According to hybrid DFT (HSE06), AuPdSb (#198) has a ΔEf of -0.26 eV/atom.
At the rVV10 level, ZrTeHBr (#160) shows a ΔEf of -1.06 eV/atom.
At the SevenNet-0+D3(BJ) (machine-learned potential) level, Ba4BiSbO8 (Cmmm) shows a ΔEf of -2.35 eV/atom.
At the mBEEF level, Cs2Rb2OBr2 (#139) shows a ΔEf of -1.69 eV/atom.